First-principles data

We ran PET-OMat-S (machine-learned potential) on Sc5BiSb3Te (Cmcm) and found that its Voigt–Reuss–Hill shear modulus is 31.29 GPa, its E_VRH is 80.35 GPa, its ω_max(Γ) of the simulation cell is 204.4 cm^-1, its excess enthalpy over a mechanical mixture of I4/mmm Sc₅Bi₄Te and I4/mmm Sc₅Sb₄Te is 1.834 meV/atom, its ν_VRH is 0.284 and its longitudinal wave velocity of the polycrystalline aggregate is 4.181 km s⁻¹.
We ran DFT (PBEsol) on Hf3Ni2Si4 (C2/m) and found that its ΔH_f is -0.8 eV/atom.
When a neutral rhenium vacancy defect (6-fold site) in rhenium phosphide Re₃P₄ (P1̄) (35-atom cell) is calculated with HSE06 hybrid DFT, the DOS near E_F (about ±0.4 eV) is 0.251 states/eV per atom.
We ran HSE06 hybrid DFT on the (11-20) surface of KOsF6 (R-3) (11.3 Å film) and found that its conduction band minimum below the vacuum level is 5.6 eV.
We ran r2SCAN meta-GGA on a substitutional copper impurity at the palladium site in intermetallic CoPdNi₂ (P6̄m2) (1 in 9) (remark: doubtful) and found that its net spin magnetic moment per cell is 33.7 μB.
When intermetallic HfZrPt₂ (P4mm) is calculated with DFT-LDA, the mean atomic volume is 18 Å3/atom.
When intermetallic MgAg₃In₃ (R3̄) is calculated with PET-OMAD-S (machine-learned potential), the C44 is 26.34 GPa, the ν_VRH is 0.310, the longitudinal wave velocity of the polycrystalline aggregate is 3.561 km s⁻¹, the transverse acoustic velocity v_T in polycrystalline form is 1.869 km s⁻¹ and the Debye temperature from elastic constants is 223.3 K.
When La5Ge2Sb (Fmmm) is calculated with r2SCAN+rVV10, the DOS near E_F (about ±0.4 eV) is 1.091 states/eV per atom.
When Y6AlTe2 (P-62m) is calculated with r2SCAN meta-GGA, the cell parameter a is 8.297 angstrom, the length of lattice vector c is 4.267 angstrom, the mass per unit volume is 5.324 g/cm³, the average nearest-neighbor distance ⟨d_NN⟩ is 3.121 angstrom and the minimum nearest-neighbour distance is 2.940 angstrom.
We ran r2SCAN meta-GGA on Ge substituting for O in TeO3 (R-3c) (1 in 24) and found that its cell parameter a is 5.133 angstrom, its length of lattice vector c is 13.37 angstrom, its average distance from the impurity site to the 2 nearest atoms is 2.026 angstrom and its ΔV/V (per-atom volumes) is 9.475 %.
We ran PET-OMat-S (machine-learned potential) on a substitutional gold impurity at the copper site (next to 10 Co and 2 Cu) in intermetallic Co₃Cu₂ (Cm) (1 in 12) and found that its substitution energy is 0.4 eV.
We ran r2SCAN meta-GGA on intermetallic Pu₂Rh₂In (100) (P4/mbm) (11.1 Å film) and found that its E_surf is 1.2 J m-2.